Calculated properties

Crystal  Symmetry  System  Theory  Remark  Smallest-magnitude principal value of the ¹⁷⁷Hf hyperfine tensor [MHz]  ¹⁷⁷Hf principal hyperfine coupling constant (middle by magnitude) [MHz]  ¹⁷⁷Hf A-tensor eigenvalue of largest magnitude [MHz]
monoclinic hafnia  P21/c  N–Ta defect pair (N_{O}–Ta_{Hf}), charge -1, spin 1/2, on the O site with 4 Hf at a mean 2.20 Å, about C1 symmetry, nucleus: Hf with 6 O at 2.05 to 2.26 Å and 1 N at 2.12 Å, 3.34 Å from the atom with the most spin  HSE06 hybrid DFT  hardly checked against measurements for such a metal; the isotropic part lacks core polarization  18.2  19.1  19.4